Task: estimate the r2SCAN result for cubic potassium hexafluoroantimonate.
Answer: mass density 3.49 g/cm3, signed distance to the hull of all other phases (positive above) -244 meV atom⁻¹ and E_coh 3.86 eV/atom
In the lab, it shows a density of 3.457 g/cm³ (cubic).

Task: estimate the r2SCAN result for ordered Mg0.25Cd0.5Zn0.25Se (I-4).
Answer: mass density 4.93 g/cm3, signed distance to the hull of all other phases (positive above) 8 meV atom⁻¹ and E_coh 2.88 eV/atom

Q: What does r²SCAN+rVV10 give for RbTm5TeS7 (Cm)?
A: The mass density is 5.81 g/cm3 and the signed distance to the hull of all other phases (positive above) is 22 meV atom⁻¹.

Task: estimate the r2SCAN result for WIr2 (Cmcm).
Answer: mass density 21.53 g/cm3, signed distance to the hull of all other phases (positive above) 23 meV atom⁻¹, E_coh 7.75 eV/atom and density of states at the Fermi level 0.59 per eV per atom

Task: estimate the r²SCAN+D4 result for YSb4Te2 (R-3m).
Answer: mass density 6.15 g/cm3, signed distance to the hull of all other phases (positive above) 50 meV atom⁻¹ and density of states at the Fermi level 0.37 per eV per atom

Q: What does r2SCAN give for Hf3WC4 (R-3m)?
A: The mass density is 13.43 g/cm3, the E_coh is 7.98 eV/atom and the density of states at the Fermi level is 0.207 per eV per atom.

Task: estimate the r2SCAN result for TaNi5PtTe2 (C2/m).
Answer: mass density 10.86 g/cm3, signed distance to the hull of all other phases (positive above) 113 meV atom⁻¹, E_coh 4.83 eV/atom and density of states at the Fermi level 0.42 per eV per atom

Q: What does PBEsol give for La2CoCuGe2N2 (P-4m2)?
A: The mass density is 7.53 g/cm3 and the density of states at the Fermi level is 0.43 per eV per atom.

Task: estimate the r2SCAN result for michenerite (BiPdTe).
Answer: mass density 9.68 g/cm3, signed distance to the hull of all other phases (positive above) -31 meV atom⁻¹, E_coh 3.23 eV/atom and density of states at the Fermi level 0.47 per eV per atom
As measured, it has a density of 10 g/cm³ (michenerite, calculated from X-ray cell).

Q: What does r2SCAN give for Mg3Al2Ge3P8 (P-4)?
A: The mass density is 2.84 g/cm3, the signed distance to the hull of all other phases (positive above) is 19 meV atom⁻¹ and the E_coh is 3.66 eV/atom.

Task: estimate the r²SCAN0 result for Al16Hf7SiO40 (Pmm2).
Answer: mass density 5.67 g/cm3 and signed distance to the hull of all other phases (positive above) 117 meV atom⁻¹

Q: What does r2SCAN give for 4H-barium ruthenate?
A: The mass density is 6.97 g/cm3, the signed distance to the hull of all other phases (positive above) is -29 meV atom⁻¹, the E_coh is 5.42 eV/atom and the density of states at the Fermi level is 0.33 per eV per atom.

Task: estimate the r2SCAN result for Zr2VMnGe2 (P-4m2).
Answer: mass density 6.99 g/cm3, signed distance to the hull of all other phases (positive above) 15 meV atom⁻¹, E_coh 5.22 eV/atom and density of states at the Fermi level 0.33 per eV per atom

Q: What does r2SCAN give for Ba4Sr3Y5Al3SiO18N2 (Pm)?
A: The mass density is 5.58 g/cm3, the signed distance to the hull of all other phases (positive above) is 60 meV atom⁻¹ and the E_coh is 6.23 eV/atom.

Q: What does r²SCAN+rVV10 give for Cs6SbTe5O11F7 (P-1)?
A: The mass density is 4.82 g/cm3, the signed distance to the hull of all other phases (positive above) is 21 meV atom⁻¹ and the E_coh is 3.85 eV/atom.

Task: estimate the LDA result for ZrPt27Au17B6 (P3m1).
Answer: mass density 19.50 g/cm3, signed distance to the hull of all other phases (positive above) 53 meV atom⁻¹ and density of states at the Fermi level 0.40 per eV per atom

Q: What does r2SCAN give for Rb2Zn3Sn2S8 (Cccm)?
A: The mass density is 3.14 g/cm3, the signed distance to the hull of all other phases (positive above) is 117 meV atom⁻¹ and the E_coh is 3.23 eV/atom.

Task: estimate the r2SCAN result for Cs2ZnO2 (I4/mmm).
Answer: mass density 4.50 g/cm3, signed distance to the hull of all other phases (positive above) 31 meV atom⁻¹ and E_coh 3.11 eV/atom

Q: What does r2SCAN give for Ga3IrO6 (P21/m)?
A: The mass density is 7.58 g/cm3, the signed distance to the hull of all other phases (positive above) is 88 meV atom⁻¹ and the E_coh is 4.96 eV/atom.

Q: What does HSE06 give for CuZn14Hf13O42 (P1)?
A: The mass density is 8.21 g/cm3 and the signed distance to the hull of all other phases (positive above) is 116 meV atom⁻¹.

Q: What does r2SCAN give for CsTa3Te2S4 (Amm2)?
A: The mass density is 6.16 g/cm3, the signed distance to the hull of all other phases (positive above) is 6 meV atom⁻¹, the E_coh is 5.21 eV/atom and the density of states at the Fermi level is 0.48 per eV per atom.

Task: estimate the r2SCAN result for ordered Hg0.25Cd0.75O (I-42m).
Answer: mass density 7.50 g/cm3, signed distance to the hull of all other phases (positive above) 125 meV atom⁻¹ and E_coh 2.81 eV/atom

Task: estimate the r2SCAN result for tellurium trioxide (Im-3).
Answer: mass density 6.06 g/cm3, signed distance to the hull of all other phases (positive above) 41 meV atom⁻¹ and E_coh 3.59 eV/atom
Measurements on TeO3 (R-3c) find a density of 5.07 g/cm³.

Q: What does r2SCAN give for Mg5Zn4O9 (C2/m)?
A: The mass density is 5.13 g/cm3, the signed distance to the hull of all other phases (positive above) is 41 meV atom⁻¹ and the E_coh is 4.56 eV/atom.

Task: estimate the r2SCAN result for LiHg10Zn6RuO18 (P1).
Answer: mass density 8.69 g/cm3, signed distance to the hull of all other phases (positive above) 143 meV atom⁻¹, E_coh 2.83 eV/atom and density of states at the Fermi level 0.07 per eV per atom

Q: What does r2SCAN give for ordered Mg0.25Cd0.25Zn0.5Se (I-4)?
A: The mass density is 4.84 g/cm3, the signed distance to the hull of all other phases (positive above) is 10 meV atom⁻¹ and the E_coh is 2.95 eV/atom.

Q: What does r2SCAN give for NaLiSc2Hf4S12 (C2/m)?
A: The mass density is 4.44 g/cm3, the signed distance to the hull of all other phases (positive above) is 4 meV atom⁻¹ and the E_coh is 5.48 eV/atom.

Task: estimate the r²SCAN+rVV10 result for Cu2HgGeTe2Se2 (C2).
Answer: mass density 6.63 g/cm3, signed distance to the hull of all other phases (positive above) 21 meV atom⁻¹ and E_coh 3.12 eV/atom

Q: What does r2SCAN give for Tm3Ni6Si2 (Im-3m)?
A: The mass density is 9.47 g/cm3, the signed distance to the hull of all other phases (positive above) is -16 meV atom⁻¹ and the density of states at the Fermi level is 0.24 per eV per atom.

Task: estimate the r2SCAN result for Li4Hg2Al2SiS9 (C2).
Answer: mass density 3.52 g/cm3, signed distance to the hull of all other phases (positive above) 33 meV atom⁻¹ and E_coh 3.63 eV/atom

Q: What does r²SCAN+rVV10 give for KSr3N8 (P4/nmm)?
A: The mass density is 3.66 g/cm3, the E_coh is 4.36 eV/atom and the density of states at the Fermi level is 0.255 per eV per atom.

Q: What does r2SCAN give for NiZnSi (P4/nmm)?
A: The mass density is 6.39 g/cm3, the signed distance to the hull of all other phases (positive above) is 114 meV atom⁻¹, the E_coh is 3.83 eV/atom and the density of states at the Fermi level is 0.47 per eV per atom.